DFT results

We ran r²SCAN on Al1 Cu2 Sc8 [C2/m, monoclinic] and found that its quadrupole coupling size (Al) is 1.81 MHz and its highest NQR line (Al) is 0.489 MHz.